DFT results

Formula, Space group, System, Theory, Long-wave refractive index by DMFT
hexagonal vanadium monoxide, "P63/mmc, No. 194", "double counting: following, bands: r2scan, kelvin: 600, wavelength: 633", "r²SCAN+DMFT at 600 K with no U on the anions, paramagnetic, at long wavelengths", 2.80
monoclinic VWO4, "C2/m, No. 12", -, "r²SCAN+DMFT at 600 K with no U on the anions, paramagnetic, at long wavelengths", 2.59
orthorhombic Nb2VO4, "Pbcn, No. 60", -, "r²SCAN+DMFT at 600 K with no U on the anions, paramagnetic, at long wavelengths", 3.03
tetragonal NbMoO4, "P-421m, No. 113", "double counting: following, bands: r2scan, kelvin: 600, wavelength: 633", "r²SCAN+DMFT at 600 K with no U on the anions, paramagnetic, at long wavelengths", 2.95
monoclinic Fe2Pt2O7, "P21/c, No. 14", -, "PBEsol+DMFT at 600 K with no U on the anions, paramagnetic, at long wavelengths", 2.99
MnFe2O5, Cc, -, "PBEsol+DMFT at 600 K with no U on the anions, paramagnetic, at long wavelengths", 2.62
tetragonal TiNbO4, "I41md, No. 109", "double counting: following, bands: r2scan, kelvin: 600, wavelength: 633", "r²SCAN+DMFT at 600 K with no U on the anions, paramagnetic, at long wavelengths", 2.68
PbVO3, Imma, -, "r²SCAN+DMFT at 600 K with no U on the anions, paramagnetic, at long wavelengths", 2.61
monoclinic La5V2O12, "C2, No. 5", -, "r²SCAN+DMFT at 600 K with no U on the anions, paramagnetic, at long wavelengths", 2.22
rhombohedral BaCo2Sb2O8, "R-3, No. 148", "double counting: following, bands: pbesol, kelvin: 600, wavelength: 633", "PBEsol+DMFT at 600 K with no U on the anions, paramagnetic, at long wavelengths", 2.16
monoclinic CCPS, "P21/c, No. 14", -, "r²SCAN+DMFT at 600 K with no U on the anions, paramagnetic, at long wavelengths", 2.84
tetragonal FeRh2O4, "I41/amd, No. 141", "double counting: following, bands: pbesol, kelvin: 600, wavelength: 633", "PBEsol+DMFT at 600 K with no U on the anions, paramagnetic, at long wavelengths", 3.00